{"formula": "gas-phase reaction InMe2(acac) → InMe2 + acac", "case": "acac: acetylacetonato", "xc": "a collision-limit estimate on r2SCAN-D4//PBE0-D3(BJ)", "remark": "not checked against measurements", "maximum possible log10 k∞ at 200 °C, k∞ in s⁻¹": -22.4, "maximum possible log10 k∞ at 300 °C, k∞ in s⁻¹": -14.9, "maximum possible log10 k∞ at 400 °C, k∞ in s⁻¹": -9.6}
{"formula": "gas-phase reaction MgCp2(OH2) → MgCp2 + H2O", "xc": "a collision-limit estimate on r2SCAN-D4//PBE0-D3(BJ)", "remark": "not checked against measurements", "maximum possible log10 k∞ at 200 °C, k∞ in s⁻¹": 12.8}
{"formula": "gas-phase reaction W(NtBu)2(OtBu)2 → W(NtBu)2(OtBu) + OtBu", "xc": "a collision-limit estimate on ωB97M(2)//PBE0-D3(BJ)", "remark": "not checked against measurements", "maximum possible log10 k∞ at 200 °C, k∞ in s⁻¹": -26.9, "maximum possible log10 k∞ at 300 °C, k∞ in s⁻¹": -18.4, "maximum possible log10 k∞ at 400 °C, k∞ in s⁻¹": -12.4}
{"formula": "the gas-phase reaction CoF2 → CoF + F", "xc": "a collision-limit estimate on PBE0-D3(BJ)", "remark": "not checked against measurements", "maximum possible log10 k∞ at 200 °C, k∞ in s⁻¹": -40.8, "maximum possible log10 k∞ at 300 °C, k∞ in s⁻¹": -30.8, "maximum possible log10 k∞ at 400 °C, k∞ in s⁻¹": -23.8}
{"formula": "the gas-phase reaction HfF2 → HfF + F", "xc": "a collision-limit estimate on r2SCAN-D4//PBE0-D3(BJ)", "remark": "not checked against measurements; spin-orbit coupling is treated only roughly; the program warned about an electronic state", "maximum possible log10 k∞ at 200 °C, k∞ in s⁻¹": -57.4, "maximum possible log10 k∞ at 300 °C, k∞ in s⁻¹": -44.5, "maximum possible log10 k∞ at 400 °C, k∞ in s⁻¹": -35.5}
{"formula": "gas-phase reaction ReF2 → ReF + F", "xc": "a collision-limit estimate on ωB97M(2)//PBE0-D3(BJ)", "remark": "not checked against measurements; a ground state's spin is unsure", "maximum possible log10 k∞ at 200 °C, k∞ in s⁻¹": -43.3, "maximum possible log10 k∞ at 300 °C, k∞ in s⁻¹": -32.8, "maximum possible log10 k∞ at 400 °C, k∞ in s⁻¹": -25.5}
{"formula": "gas-phase reaction GeMe3(OiPr) → GeMe2(OiPr) + Me", "xc": "a collision-limit estimate on r2SCAN-D4//PBE0-D3(BJ)", "remark": "not checked against measurements", "maximum possible log10 k∞ at 200 °C, k∞ in s⁻¹": -15.0, "maximum possible log10 k∞ at 300 °C, k∞ in s⁻¹": -9.2, "maximum possible log10 k∞ at 400 °C, k∞ in s⁻¹": -5.1}
{"formula": "gas-phase reaction HfCl3(OH) → HfCl2(OH) + Cl", "xc": "a collision-limit estimate on CCSD(T)//PBE0-D3(BJ)", "remark": "not checked against measurements", "maximum possible log10 k∞ at 200 °C, k∞ in s⁻¹": -38.7, "maximum possible log10 k∞ at 300 °C, k∞ in s⁻¹": -29.0, "maximum possible log10 k∞ at 400 °C, k∞ in s⁻¹": -22.2}
{"formula": "gas-phase reaction MgCpH → MgCp + H", "xc": "a collision-limit estimate on r2SCAN-D4//PBE0-D3(BJ)", "remark": "not checked against measurements", "maximum possible log10 k∞ at 200 °C, k∞ in s⁻¹": -15.2, "maximum possible log10 k∞ at 300 °C, k∞ in s⁻¹": -9.7, "maximum possible log10 k∞ at 400 °C, k∞ in s⁻¹": -5.8}
{"formula": "gas-phase reaction HfBr(NMe2)3 → Hf(NMe2)3 + Br", "xc": "a collision-limit estimate on ωB97M-V//PBE0-D3(BJ)", "remark": "not checked against measurements", "maximum possible log10 k∞ at 200 °C, k∞ in s⁻¹": -35.6, "maximum possible log10 k∞ at 300 °C, k∞ in s⁻¹": -26.4, "maximum possible log10 k∞ at 400 °C, k∞ in s⁻¹": -19.9}
{"formula": "the gas-phase reaction SiCl(OH)3 → SiCl(OH)2 + OH", "xc": "a collision-limit estimate on r2SCAN-D4//PBE0-D3(BJ)", "remark": "not checked against measurements", "maximum possible log10 k∞ at 200 °C, k∞ in s⁻¹": -40.6, "maximum possible log10 k∞ at 300 °C, k∞ in s⁻¹": -30.3, "maximum possible log10 k∞ at 400 °C, k∞ in s⁻¹": -23.1}
{"formula": "gas-phase reaction Rh(allyl)3 → Rh(allyl)2 + allyl", "xc": "a collision-limit estimate on ωB97M-V//PBE0-D3(BJ)", "remark": "not checked against measurements; unsure, as CCSD(T) disagrees", "maximum possible log10 k∞ at 200 °C, k∞ in s⁻¹": -2.6, "maximum possible log10 k∞ at 300 °C, k∞ in s⁻¹": 1.3, "maximum possible log10 k∞ at 400 °C, k∞ in s⁻¹": 4.0}